gaseous [LiI]2, name: lithium iodide dimer
functional: ωB97M-V//ωB97X-D3(BJ)
remark: not checked against measurements
vertical ionisation energy (VIE): 9.18 eV
adiabatic ionisation potential (AIP) for forming the rearranged cation: 8.35 eV
E(neutral) − E(anion) with both at the neutral equilibrium geometry: 0.08 eV
AEA (anion rearranges): 0.24 eV
VDE of the anion after isomerisation: 1.36 eV

gaseous SeOF4, name: tetrafluorooxoselenium
functional: PBE0-D3(BJ)//ωB97X-D3(BJ)
remark: not checked against measurements
vertical ionisation energy (VIE): 13.02 eV
adiabatic ionization potential: 12.07 eV
E(neutral) − E(anion) with both at the neutral equilibrium geometry: 1.69 eV
vertical detachment energy (VDE) of the anion: 5.34 eV

gaseous RuOCl, name: chlorooxoruthenium
functional: CCSD(T)//ωB97X-D3(BJ)
remark: not checked against measurements; a ground state's spin is unsure; lacks the spin-orbit correction
vertical ionisation energy (VIE): 9.50 eV

gaseous GaBr3(CO), name: tribromo(carbonyl)gallium
functional: r²SCAN-D4//ωB97X-D3(BJ)
remark: not checked against measurements
vertical ionisation energy (VIE): 9.87 eV
adiabatic ionization potential: 9.77 eV
E(neutral) − E(anion) with both at the neutral equilibrium geometry: 0.63 eV
EA_adiab: 2.19 eV
vertical detachment energy (VDE) of the anion: 3.14 eV

gaseous SnH2(C2H4), name: (ethylene)dihydridotin
functional: CCSD(T)//ωB97X-D3(BJ)
remark: not checked against measurements
vertical ionisation energy (VIE): 8.22 eV
adiabatic ionization potential: 7.78 eV
adiabatic electron affinity EA_ad (anion fragments into a weakly bound complex): 0.80 eV
VDE (fragmented anion, loosely held together): 1.26 eV

gaseous ReOF2, name: difluorooxorhenium
functional: B2GP-PLYP-D3(BJ)//ωB97X-D3(BJ)
remark: not checked against measurements; spin-contaminated
vertical ionisation energy (VIE): 9.83 eV

gaseous CoOF2, name: difluorooxocobalt
functional: r²SCAN-D4//ωB97X-D3(BJ)
remark: not checked against measurements; the double hybrid and the other functionals disagree
vertical ionisation energy (VIE): 11.98 eV

gaseous PO2, name: phosphorus dioxide
functional: r²SCAN-D4//ωB97X-D3(BJ)
remark: not checked against measurements
vertical ionisation energy (VIE): 11.65 eV
adiabatic ionization potential: 10.88 eV
E(neutral) − E(anion) with both at the neutral equilibrium geometry: 2.74 eV
EA_adiab: 3.10 eV
vertical detachment energy (VDE) of the anion: 3.33 eV

gaseous GaCl2(PH3), name: dichloro(phosphine)gallium
functional: r²SCAN-D4//ωB97X-D3(BJ)
remark: not checked against measurements
vertical ionisation energy (VIE): 8.03 eV
adiabatic ionization potential: 6.81 eV
E(neutral) − E(anion) with both at the neutral equilibrium geometry: 1.58 eV
adiabatic electron affinity EA_ad (anion fragments into a weakly bound complex): 2.55 eV
VDE (fragmented anion, loosely held together): 3.47 eV

gaseous IrCp(CO)(CNMe), name: carbonyl(cyclopentadienyl)(methyl isocyanide)iridium
functional: PBE0-D3(BJ)//ωB97X-D3(BJ)
remark: not checked against measurements
vertical ionisation energy (VIE): 6.72 eV
adiabatic ionization potential: 6.55 eV

gaseous HfCl(OH)3, name: chlorotrihydroxohafnium
functional: CCSD(T)//ωB97X-D3(BJ)
remark: not checked against measurements
vertical ionisation energy (VIE): 11.20 eV
adiabatic ionization potential: 10.75 eV

gaseous MgEt(NH2), name: amido(ethyl)magnesium
functional: CCSD(T)//ωB97X-D3(BJ)
remark: not checked against measurements
vertical ionisation energy (VIE): 8.65 eV
adiabatic ionization potential: 8.10 eV
EA_adiab: 0.18 eV
vertical detachment energy (VDE) of the anion: 0.63 eV

gaseous MoO2, name: molybdenum dioxide
functional: PBE0-D3(BJ)//ωB97X-D3(BJ)
remark: not checked against measurements
vertical ionisation energy (VIE): 8.85 eV
E(neutral) − E(anion) with both at the neutral equilibrium geometry: 1.77 eV
EA_adiab: 2.06 eV
vertical detachment energy (VDE) of the anion: 2.29 eV

gaseous Ni(CO)(PMe3), name: carbonyl(trimethylphosphine)nickel
functional: r²SCAN-D4//ωB97X-D3(BJ)
remark: not checked against measurements; the double hybrid and the other functionals disagree
vertical ionisation energy (VIE): 6.72 eV
adiabatic ionization potential: 6.64 eV

gaseous NH, name: imidogen
functional: r²SCAN-D4//ωB97X-D3(BJ)
remark: not checked against measurements
vertical ionisation energy (VIE): 13.68 eV
E(neutral) − E(anion) with both at the neutral equilibrium geometry: 0.30 eV
EA_adiab: 0.30 eV
vertical detachment energy (VDE) of the anion: 0.30 eV

gaseous InMe(NMe2)2, name: bis(dimethylamido)(methyl)indium
functional: r²SCAN-D4//ωB97X-D3(BJ)
remark: not checked against measurements
vertical ionisation energy (VIE): 6.74 eV
adiabatic ionization potential: 6.67 eV
EA_adiab: 0.73 eV
vertical detachment energy (VDE) of the anion: 1.24 eV

gaseous Sr(O2CH), name: (formato)strontium
functional: ωB97M-V//ωB97X-D3(BJ)
remark: not checked against measurements
vertical ionisation energy (VIE): 5.15 eV
adiabatic ionization potential: 5.05 eV
E(neutral) − E(anion) with both at the neutral equilibrium geometry: 0.76 eV
EA_adiab: 0.82 eV
vertical detachment energy (VDE) of the anion: 0.87 eV

gaseous Ru(CO)(PH3), name: carbonyl(phosphine)ruthenium
functional: r²SCAN-D4//ωB97X-D3(BJ)
remark: not checked against measurements; a ground state's spin is unsure
vertical ionisation energy (VIE): 7.16 eV
adiabatic ionization potential: 6.63 eV
E(neutral) − E(anion) with both at the neutral equilibrium geometry: 0.92 eV
EA_adiab: 1.09 eV

gaseous CrH, name: chromium monohydride
functional: PBE0-D3(BJ)//ωB97X-D3(BJ)
remark: not checked against measurements
vertical ionisation energy (VIE): 7.77 eV
adiabatic ionization potential: 7.75 eV
E(neutral) − E(anion) with both at the neutral equilibrium geometry: 0.35 eV

gaseous VH, name: vanadium monohydride
functional: ωB97M-V//ωB97X-D3(BJ)
remark: not checked against measurements
vertical ionisation energy (VIE): 6.94 eV
adiabatic ionization potential: 6.93 eV
E(neutral) − E(anion) with both at the neutral equilibrium geometry: 0.54 eV
EA_adiab: 0.57 eV
vertical detachment energy (VDE) of the anion: 0.59 eV

gaseous AlClBr, name: bromochloroaluminium
functional: ωB97M-V//ωB97X-D3(BJ)
remark: not checked against measurements
vertical ionisation energy (VIE): 8.56 eV
E(neutral) − E(anion) with both at the neutral equilibrium geometry: 1.95 eV
EA_adiab: 2.51 eV
vertical detachment energy (VDE) of the anion: 2.99 eV

gaseous InMe2(OSiH3), name: dimethyl(siloxo)indium
functional: r²SCAN-D4//ωB97X-D3(BJ)
remark: not checked against measurements
vertical ionisation energy (VIE): 9.07 eV
adiabatic ionization potential: 8.52 eV
EA_adiab: 0.89 eV
vertical detachment energy (VDE) of the anion: 1.76 eV

gaseous Ru(PMe3), name: (trimethylphosphine)ruthenium
functional: ωB97M-V//ωB97X-D3(BJ)
remark: not checked against measurements
vertical ionisation energy (VIE): 5.86 eV
adiabatic ionization potential: 5.64 eV

gaseous Pd(allyl)H, name: (allyl)hydridopalladium
functional: ωB97M-V//ωB97X-D3(BJ)
remark: not checked against measurements
vertical ionisation energy (VIE): 8.30 eV
E(neutral) − E(anion) with both at the neutral equilibrium geometry: 0.46 eV
EA_adiab: 0.89 eV
vertical detachment energy (VDE) of the anion: 1.30 eV